First-principles data

Task: estimate the LAK on r2SCAN geometries result for a Ga atom (bonded to 4 O; 3.96 Å from the defect) at an O vacancy with two H 3.4 and 5.8 Å away (charge +2; as one H on metal and a hydroxyl; the missing O was bonded to 2 Ga and 1 Zn; the metals nearest to the vacant site are Ga at 1.7 Å, Ga at 2.0 Å, Zn at 2.2 Å, Ga at 3.3 Å and Zn at 3.4 Å) in Ga-Zn-O in the amorphous phase (Ga:Zn at. ratio 2:1) (remark: such values missed their lab check; a learned potential made the glass; includes a lasting rearrangement of the glass).
Answer: quadrupole coupling C_Q of ⁷¹Ga -21.1 MHz

Task: estimate the LAK on r2SCAN geometries result for a Ga atom (bonded to 4 O; 2.76 Å from the defect) at an O vacancy (charge +2; the missing O was bonded to 2 In, 1 Ga and 1 Zn; nearest metals In at 2.3 Å, Zn at 2.5 Å, Ga at 2.8 Å, In at 2.8 Å and Ga at 3.0 Å) in amorphous In-Ga-Zn-O (In:Ga:Zn = 1:1:2) (remark: such values missed their lab check; a learned potential made the glass).
Answer: quadrupole coupling C_Q of ⁷¹Ga 17.8 MHz

Q: What does LAK on r2SCAN geometries give for a Ga atom (bonded to 4 O; 3.15 Å from the defect) at interstitial H (charge -1; as H on metal; nearest metals Zn at 1.6 Å, Ga at 1.9 Å, Ga at 3.0 Å, Ga at 3.1 Å and Ga at 3.2 Å) in amorphous In-Ga-Zn-O (In:Ga:Zn = 1:2:1) (remark: such values missed their lab check; a learned potential made the glass; usually not the lowest form at this charge)?
A: The quadrupole coupling C_Q of ⁷¹Ga is 22.9 MHz.

Task: estimate the HSE06 on r2SCAN geometries result for a Ga atom (bonded to 3 O and 1 H; to 4 O without the defect; 1.70 Å from the defect) at an O vacancy holding one H (charge +1; as H on metal; the missing O was bonded to 3 Ga; nearest metals Ga at 1.7 Å, Ga at 1.9 Å, Ga at 2.8 Å, Ga at 2.9 Å and Ga at 3.2 Å) in amorphous Ga2O3 (remark: such values missed their lab check; a learned potential made the glass).
Answer: quadrupole coupling C_Q of ⁷¹Ga 30.2 MHz

Q: What does DFT-r2SCAN give for a Ga atom (bonded to 4 O; 3.98 Å from the defect) at an O vacancy holding one H (charge +1; as H on metal; the missing O was bonded to 4 In; nearest metals In at 2.0 Å, In at 2.2 Å, In at 2.4 Å, In at 2.6 Å and In at 3.3 Å) in In-Ga-O in the amorphous phase (In:Ga at. ratio 3:1) (remark: such values missed their lab check; a learned potential made the glass; the sign means little, as η is near 1)?
A: The quadrupole coupling C_Q of ⁷¹Ga is -11.9 MHz and the field-gradient asymmetry η is 0.95.

Q: What does LAK on r2SCAN geometries give for a Ga atom (bonded to 5 O; to 6 O without the defect; 2.52 Å from the defect) at an O vacancy holding two H (charge 0; as two H on metals; the missing O was bonded to 1 In and 2 Ga; nearest metals Ga at 2.0 Å, In at 2.1 Å, Ga at 2.5 Å, In at 3.0 Å and Ga at 3.4 Å) in amorphous In-Ga-Zn-O (In:Ga:Zn = 2:3:1) (remark: such values missed their lab check; a learned potential made the glass)?
A: The quadrupole coupling C_Q of ⁷¹Ga is 19.5 MHz.

Q: What does LAK on r2SCAN geometries give for a Ga atom (bonded to 4 O; 3.74 Å from the defect) at an O vacancy (charge 0; the missing O was bonded to 4 In; nearest metals In at 1.8 Å, In at 1.9 Å, In at 1.9 Å, In at 3.6 Å and In at 3.7 Å) in amorphous In-Ga-Zn oxide (In:Ga:Zn = 5:1:3) (remark: such values missed their lab check; a learned potential made the glass)?
A: The quadrupole coupling C_Q of ⁷¹Ga is -15.7 MHz.

Task: estimate the HSE06 on r2SCAN geometries result for a Ga atom (with a share of the trapped electrons; neighbours O at 1.88, 1.90, 2.05 and 2.14 Å; nearest metal Ga at 2.44 Å; 3.93 Å from the defect) at an O vacancy holding one H (charge -1; as H on metal; the missing O was bonded to 1 In, 2 Ga and 1 Zn; nearest metals Ga at 1.7 Å, Zn at 2.1 Å, In at 2.3 Å, Ga at 2.6 Å and Ga at 3.4 Å) in amorphous In-Ga-Zn-O (In:Ga:Zn = 1:4:1) (remark: such values missed their lab check; a learned potential made the glass; metals trap two of the electrons, and in HSE06 such forms are almost never as stable as charge +1; includes a lasting rearrangement of the glass).
Answer: quadrupole coupling C_Q of ⁷¹Ga -27.1 MHz and field-gradient asymmetry η 0.46

Q: What does DFT-r2SCAN give for a Ga atom (bonded to 4 O; 3.20 Å from the defect) (the higher in coupling of 2 such) at an O vacancy holding one H (charge +1; as H on metal; the missing O was bonded to 3 Ga; nearest metals Ga at 1.8 Å, Ga at 1.8 Å, Ga at 3.3 Å, Ga at 3.4 Å and Ga at 3.4 Å) in amorphous In-Ga-Zn-O (In:Ga:Zn = 1:3:2) (remark: such values missed their lab check; a learned potential made the glass; the sign means little, as η is near 1)?
A: The quadrupole coupling C_Q of ⁷¹Ga is -17.6 MHz and the field-gradient asymmetry η is 0.97.

Q: What does DFT-r2SCAN give for a Ga atom (bonded to 5 O at 1.83 to 2.23 Å) in In-Ga-O in the amorphous phase (In:Ga at. ratio 2:1) (quenched sample no. 8, free of defects) (remark: such values missed their lab check; a learned potential made the glass)?
A: The quadrupole coupling C_Q of ⁷¹Ga is 21.4 MHz and the field-gradient asymmetry η is 0.21.

Q: What does HSE06 on r2SCAN geometries give for a Ga atom (bonded to 4 O; 3.61 Å from the defect) at an O vacancy (charge 0; the missing O was bonded to 2 In and 1 Ga; nearest metals In at 1.6 Å, Ga at 1.8 Å, In at 2.7 Å, Ga at 3.0 Å and Ga at 3.3 Å) in In-Ga-O in the amorphous phase (In:Ga at. ratio 1:2) (remark: such values missed their lab check; a learned potential made the glass)?
A: The quadrupole coupling C_Q of ⁷¹Ga is 20.3 MHz.

Task: estimate the DFT-r2SCAN result for a Ga atom (with a share of the trapped electrons; neighbours O at 1.88, 1.90 and 1.91 Å; nearest metal Zn at 2.42 Å; 4.68 Å from the defect) at interstitial H (charge -1; as a hydroxyl; nearest metals Ga at 2.5 Å, Zn at 2.6 Å, Zn at 2.7 Å, Zn at 2.8 Å and Ga at 2.8 Å) in Ga-Zn-O in the amorphous phase (Ga:Zn at. ratio 1:2) (remark: such values missed their lab check; a learned potential made the glass; metals trap two of the electrons, and in HSE06 such forms are almost never as stable as charge +1).
Answer: quadrupole coupling C_Q of ⁷¹Ga -12.2 MHz and field-gradient asymmetry η 0.61